Calculated properties

MgSe (#160), [1-100] axis strained uniaxially by +1%
functional: DFT (r2SCAN)
average transverse strain: -0.338 %

CdAu2Al (P4/mmm)
functional: MACE-MPA-0 (machine-learned potential)
remark: doubtful: it relaxed to a cell whose proportions differ from the given one's by over 8%
bulk modulus B0: 101 GPa

Sr2ZnTe2F2 (P-4m2)
functional: SevenNet-l3i5 (machine-learned potential)
heat of formation: -2.31 eV/atom

Pt2SSe (P-4m2), -3% uniaxial strain along [110]
functional: SG4
lowest zone-center optical phonon frequency (negative if imaginary): 95.06 cm-1